First-principles data

Hf2Si (I4/mcm), randomly placed Si atoms on Hf sites, 6.2 per 100 lattice sites, or 9% of the Hf sites | r2SCAN on PBEsol geometries | approx. Hf share of PDOS(EF): 92 % | approx. Si share of PDOS(EF): 8 %
structurally amorphous Ru80N20, rapidly cooled from the liquid state | r2SCAN on PBEsol geometries (remark: a learned potential made the glass) | Ru share of the Fermi-level PDOS (approx.): 97 % | N share of the Fermi-level PDOS (approx.): 3 %
hexagonal WC (P-6m2), randomly distributed substitutional B on C sites, 24% of C sites, equivalent to 11.8 per 100 total lattice sites | r2SCAN on PBEsol geometries | approx. W share of PDOS(EF): 81 % | approx. C share of PDOS(EF): 11 % | approx. B share of PDOS(EF): 8 %
orthorhombic TiSi2 (Cmcm), Ti lattice sites left vacant at random, 18% of Ti sites, equivalent to 6.1 per 100 total lattice sites | r2SCAN on PBEsol geometries | approx. Ti share of PDOS(EF): 74 % | approx. Si share of PDOS(EF): 26 %
ScSi (Cmcm), randomly placed Sc atoms on Si sites, 6.2 per 100 lattice sites, or 12% of the Si sites | r2SCAN on PBEsol geometries | approx. Sc share of PDOS(EF): 92 % | approx. Si share of PDOS(EF): 8 %
tetragonal WSi2 (I4/mmm), randomly distributed C interstitials, concentration of 3.2 per 100 host sites | r2SCAN on PBEsol geometries (remark: the interstitials may not be on their most stable site) | approx. W share of PDOS(EF): 79 % | approx. Si share of PDOS(EF): 18 % | approx. C share of PDOS(EF): 3 %
tetragonal Al3Nb (I4/mmm), randomly distributed O interstitials, D0₂₂ structure, 12.0 defects per 100 lattice sites | r2SCAN on PBEsol geometries | approx. Al share of PDOS(EF): 10 % | approx. Nb share of PDOS(EF): 85 % | approx. O share of PDOS(EF): 5 %
hexagonal Ru (P63/mmc), randomly distributed substitutional Al on Ru sites, concentration of 3.1 per 100 host sites | r2SCAN on PBEsol geometries | approx. Ru share of PDOS(EF): 100 % | approx. Al share of PDOS(EF): 0.0 %